First-principles data

Within LDA, a 2D slab of germanium monoselenide (GeSe) is found to have an electron affinity of 3.58 eV.

A 2D slab of bismuth(III) sulfide (Bi2S3) (R-3m) (number of layers: 3) was studied in rev-vdW-DF2, where its electron affinity equals 5.57 eV.

Within PBE, SnTiS4(110) surface (Imma) (10.2 Å thin film) is found to have an electron affinity of 5.41 eV.

The (11-20) surface of Pb2SnSSe2 (P3m1) (6.5 Å film) was studied in PBE, where its electron affinity equals 3.89 eV.

A 2D slab of β-gallium(II) selenide (number of layers: 3) was studied in HSE06@PBE, where its electron affinity equals 3.74 eV. Experimentally, GaSe (phase not stated) has an electron affinity of 3.35 eV.

layered hexagonal aluminum nitride(10-10) surface (14.3 Å thin film) was studied in revPBE+D3, where its electron affinity equals 2.63 eV. In experiments on AlN (phase not stated), the electron affinity is 1.9 eV (clean surface, approximate).

The (100) surface of HfO2 (Pca21) (10.4 Å film) was studied in r²SCAN, where its electron affinity equals 2.75 eV. Measurements on HfO2 (phase not stated) find an electron affinity of 2.5 eV.

A 2D slab of molybdenum sulfide selenide (MoSeS) (Pm) (1 monolayer) was studied in PBEsol, where its electron affinity equals 3.94 eV.

The (11-20) surface of Al2PAs (R3m) (4.0 Å film) was studied in HSE06@PBE, where its electron affinity equals 3.43 eV.

A sheet of O1-NiO2 (P-3m1) (4 layers) was studied in LDA+U, where its electron affinity equals 7.44 eV.

The (10-10) surface of ScIn2Al3N6 (P31m) (14.8 Å film) was studied in PBEsol, where its electron affinity equals 3.76 eV.

A slab model of the (110) surface of strontium sulphide (SrS) (around 8 angstroms thick, outermost strontium swapped out for calcium) was studied in HSE06@PBE, where its electron affinity equals 1.98 eV.